DFT results

an O vacancy with added 2 H near the interface of orthorhombic Hf0.5Zr0.5O2(100) on amorphous SiO2, 5.7 Å into the amorphous SiO2 from interface 1 | HISS (remark: one site in one model; shallow levels aren't counted; the passivant doesn't stay bonded at the defect; includes a wider rearrangement of the stack) | thermodynamically stable charge state at E<sub>F</sub> = E<sub>VBM</sub> of orthorhombic Hf<sub>0.5</sub>Zr<sub>0.5</sub>O<sub>2</sub>: 4 e | most stable charge state for E<sub>F</sub> at the conduction band minimum of orthorhombic Hf<sub>0.5</sub>Zr<sub>0.5</sub>O<sub>2</sub>: 0.00 e